Computed values

compound	symmetry	case	theory	remark	transverse ordinary magnetoresistance Δρ/ρ_0 (three-axis mean, B × mean free path = 100 T·nm) [%]	transverse ordinary magnetoresistance Δρ/ρ_0 (three-axis mean, B × mean free path = 1000 T·nm) [%]	relative resistivity change from orbital motion in a longitudinal magnetic field, averaged over three axes at Bℓ = 100 T nm [%]	relative resistivity change from orbital motion in a longitudinal magnetic field, averaged over three axes at Bℓ = 1000 T nm [%]
trigonal GeILa	P-3m1	at the r2SCAN equilibrium geometry	LAK + Boltzmann transport with a constant mean free path	not checked against measurements; without dispersion, so weakly bound layers or chains may lie too far apart	1.9	79	1.2	8.3
Os3Sn7	Im-3m	r2SCAN structure	r2SCAN with spin–orbit coupling + Boltzmann transport with a constant mean free path	not checked against measurements	4.9	150	2.4	39
hexagonal HfSn2	P6_222	at the r2SCAN equilibrium geometry	r2SCAN + Boltzmann transport with a constant mean free path	not checked against measurements	1.1	43	0.73	20
rocksalt HfN	-	at the r2SCAN equilibrium geometry	r2SCAN with spin–orbit coupling + Boltzmann transport with a constant mean free path	not checked against measurements	0.36	7.8	0.13	1.7